According to SevenNet-l3i5 (machine-learned potential), ordered YTa0.5Nb0.5O4 in C2 has a lowest optical-branch frequency at the BZ center (negative for an imaginary mode) of 111.3 cm-1.
At the PET-MAD-S 1.6 (machine-learned potential) level, InAl2AsSb2 in Cm shows a lowest optical-branch frequency at the BZ center (negative for an imaginary mode) of 51.37 cm-1.
According to GGA-PBEsol, LiPdGa2 in Fm-3m (at a pressure of 15 GPa) has a lowest optical-branch frequency at the BZ center (negative for an imaginary mode) of 189.3 cm-1.
According to PBE+D3(BJ), cubic Li3Bi in Fm-3m (-0.75% uniaxial strain along [111]) has a lowest optical-branch frequency at the BZ center (negative for an imaginary mode) of 193.6 cm-1.
At the vdW-DF-cx level, NaAlSi in P4/nmm shows a lowest optical-branch frequency at the BZ center (negative for an imaginary mode) of 111.8 cm-1.
According to SevenNet-0 (machine-learned potential), a sheet of WSe2 has a lowest optical-branch frequency at the BZ center (negative for an imaginary mode) of 115.2 cm-1.
According to r²SCAN, wurtzite aluminium antimonide has a lowest optical-branch frequency at the BZ center (negative for an imaginary mode) of 50.42 cm-1.
According to GGA-PBE, L21 NbFe2Al has a lowest optical-branch frequency at the BZ center (negative for an imaginary mode) of 228.4 cm-1.
According to GGA-PBE, Sc3InAl2N6 in P4mm (biaxially strained by +1.6% in the (001) plane) has a lowest optical-branch frequency at the BZ center (negative for an imaginary mode) of -171.5 cm-1.
At the GGA-PBEsol level, ordered Sc0.5In0.5N in R-3m (biaxially strained by +3.6% in the (0001) plane) shows a lowest optical-branch frequency at the BZ center (negative for an imaginary mode) of 117.8 cm-1.
According to GGA-PBEsol, MgLi2 in Fd-3m has a lowest optical-branch frequency at the BZ center (negative for an imaginary mode) of 84.00 cm-1.
According to RPBE, Al3PAs2 in Imm2 has a lowest optical-branch frequency at the BZ center (negative for an imaginary mode) of 99.61 cm-1.
According to GGA-PBEsol, calcium difluoride in Pnma has a lowest optical-branch frequency at the BZ center (negative for an imaginary mode) of 84.72 cm-1, a mean electronic dielectric constant ε_∞ of 2.480 and a static refractive index n(0) averaged over directions of 1.575. Measurements on CaF2 (Fm-3m) find an electronic permittivity of 2.04 and a refractive index of 1.434 (average index).
According to rVV10, tungsten(IV) telluride in R3m has a lowest optical-branch frequency at the BZ center (negative for an imaginary mode) of 116.2 cm-1.
According to PET-OMat-S (machine-learned potential), CoPdCuIn in F-43m has a lowest optical-branch frequency at the BZ center (negative for an imaginary mode) of 128.2 cm-1.
According to MACE-MPA-0 (machine-learned potential), Ba3TaTi2O9 in P4/mmm has a lowest optical-branch frequency at the BZ center (negative for an imaginary mode) of -70.30 cm-1.